{"formula": "ordered Li3AcAs0.5P1.5", "sg": "Cm, #8", "xc": "PET-OMat-S (machine-learned potential)", "heat of formation [eV per atom]": -0.98}
{"formula": "filled beta-Mn-type Mo3Pd2N", "case": "point defect C_N, 1 of 4 replaced", "xc": "DFT-HSE06", "N(E) within ~0.4 eV of EF [states/eV per atom]": 0.437}
{"formula": "W2S3Se", "sg": "Imm2", "case": "neutral Se-on-W antisite (next to 4 S and 2 Se), 24-atom cell, from the pure elements", "xc": "GAM", "remark": "doubtful: it includes the strain energy of another functional's geometry", "defect formation enthalpy ΔHf [eV]": 5.59}
{"formula": "Lu2Si2O7 (lutetium pyrosilicate)", "sg": "P21/c, #14", "case": "(010) surface, 10.6 Å thick film", "xc": "SevenNet-l3i5 (machine-learned potential)", "surface formation energy [J/m²]": 1.03}
{"formula": "Ag2AuGaF6", "sg": "C2/m, #12", "xc": "WC", "remark": "doubtful", "harmonic mean of the directional hole effective masses [m_e]": 2.224}
{"formula": "La2Pd6In", "sg": "P-3m1, #164", "xc": "DFT-PBEsol", "heat of formation [eV per atom]": -0.72}
{"formula": "MgCuAs", "sg": "P3m1, #156", "xc": "DFT-HSE06", "remark": "doubtful: it includes the strain energy of another functional's geometry", "heat of formation [eV per atom]": -0.42}
{"formula": "MoReS3Se", "sg": "Cm", "case": "sheet, 1 layer", "xc": "r2SCAN+D3(BJ)", "heat of formation [eV per atom]": -0.58}
{"formula": "NbSe2IBr", "sg": "P-1, #2", "case": "point defect Te_I, 1 of 6 replaced", "xc": "DFT-PBEsol", "theoretical largest Eg near the Fermi energy [eV]": 0.424, "theoretical gap between the highest occupied and lowest unoccupied levels [eV]": 0.135}
{"formula": "LaZnAl", "sg": "C2/m, #12", "xc": "DFT-r2SCAN", "lattice parameter a [angstrom]": 10.74, "b-axis lattice constant [angstrom]": 4.664, "lattice parameter c [angstrom]": 7.679}
{"formula": "Na3GaI4", "sg": "I4/mmm, #139", "xc": "r2SCAN+rVV10", "theoretical largest Eg near the Fermi energy [eV]": 2.225, "theoretical gap between the highest occupied and lowest unoccupied levels [eV]": 2.225}
{"formula": "LaRhGe", "sg": "P63/mmc, #194", "case": "(11-20) surface, 8.5 Å thick film", "xc": "DFT-r2SCAN", "vacuum work function [eV]": 3.83}
{"formula": "SrMg3SnN4", "sg": "Cm, #8", "case": "(010) surface, 6.9 Å thick film", "xc": "r2SCAN+rVV10", "E_vac − E_VBM [eV]": 4.12}
{"formula": "CrTi2NbN4", "sg": "P2/m", "case": "Mo substituting for Nb, 1 in 4", "xc": "DFT-HSE06", "N(E) within ~0.4 eV of EF [states/eV per atom]": 0.214, "spin polarization near the Fermi level [%]": -42.26, "net μ_spin per cell [Bohr magnetons]": 10.92, "maximum site-projected spin moment [Bohr magnetons]": 2.433}
{"formula": "VWRu", "case": "(100)-oriented film, ~8 Å thick, outermost Ru replaced by Fe", "xc": "DFT (LDA)", "N(E) within ~0.2 eV of EF [states/eV per atom]": 1.142, "spin polarization near the Fermi level [%]": -23.48, "maximum site-projected spin moment [Bohr magnetons]": 2.449}
{"formula": "Y4SiPSe2", "sg": "P2/m, #10", "xc": "revTPSS", "N(E) within ~0.4 eV of EF [states/eV per atom]": 0.249}
{"formula": "MoNi8", "sg": "I4/mmm, #139", "case": "(100) surface, 3.7 Å thick film", "xc": "PBEsol+SOC", "surface formation energy [J/m²]": 2.71}
{"formula": "NaIn3", "sg": "Pm-3m, #221", "case": "point defect V_In^0, supercell size: 32 atoms", "xc": "DFT-r2SCAN", "average outward movement of the atoms coordinating the defect site [angstrom]": -0.022, "maximum host-atom displacement [angstrom]": 0.199}
{"formula": "Sr2ZnGa4Ge3", "sg": "P-4m2, #115", "case": "point defect Ge_Ga^0 (site 3 of 3), supercell size: 30 atoms", "xc": "DFT-r2SCAN", "average outward movement of the atoms coordinating the defect site [angstrom]": 0.045, "maximum host-atom displacement [angstrom]": 0.115}
{"formula": "CsCl-type CsH", "sg": "Pm-3m", "case": "(110) surface, 7.9 Å film", "xc": "WC", "remark": "doubtful: it includes the strain energy of another functional's geometry", "surface formation energy [J/m²]": 0.19}
{"formula": "ordered CdS0.8Se0.2", "sg": "R-3m, #166", "case": "point defect V_Cd^0 (site 1 of 3), supercell size: 30 atoms", "xc": "DFT-PBEsol", "N(E) within ~0.4 eV of EF [states/eV per atom]": 0.473}
{"formula": "Y4AsSe3", "sg": "Cmmm, #65", "case": "point defect I_Se (site 1 of 2), 1 of 12 replaced", "xc": "DFT-PBEsol", "ΔE_sub [eV]": 2.08}
{"formula": "HfSn3S5Se3", "sg": "Cm, #8", "xc": "r2SCAN+rVV10+SOC", "theoretical largest Eg near the Fermi energy [eV]": 0.566, "theoretical gap between the highest occupied and lowest unoccupied levels [eV]": 0.566}
{"formula": "MnAu2Al", "sg": "P63/mmc", "case": "neutral Au-on-Al antisite, 32-atom cell", "xc": "DFT-r2SCAN", "average outward movement of the atoms coordinating the defect site [angstrom]": 0.117, "maximum host-atom displacement [angstrom]": 0.117}